First-principles data

| Crystal | Symmetry | Case | Method | Remark | Substitution energy [eV] |
|---|---|---|---|---|---|
| delafossite AlAgO$_{2}$ | R$\bar{3}$m | substitutional arsenic on the oxygen site, 1/14 substitution | SevenNet-0 (machine-learned potential) | - | 4.93 |
| Ca2MgAu3Al4 | C222 | Ga substituting for Al (site 1 of 3), 1 in 12 | r2SCAN+SOC | - | 0.27 |
| C54-TiSi$_{2}$ | - | substitutional chromium on the silicon site, 1/24 substitution | DFT (r2SCAN) | - | 1.91 |
| AlInBP$_{3}$ | Pmn2$_{1}$ | substitutional tin on the indium site, 1/4 substitution | r2SCAN+D3(BJ) | doubtful | 1.17 |
| Au4In3Sb | I4/mmm | Ag substituting for In (site 1 of 2), 1 in 12 | PET-OMat-S (machine-learned potential) | - | 0.69 |
| Ga2S2Se | I41md | Hg substituting for Ga, 1 in 12 | WC | doubtful: it includes the strain energy of another functional's geometry | 2.20 |
| Ti5Ni4P4 | P-1 | Co substituting for Ni, 1 in 8 | PET-OMat-S (machine-learned potential) | - | 0.19 |
| Cr | Im$\bar{3}$m | cobalt at a substitutional site, 1/32 substitution | DFT-PBEsol | - | 0.59 |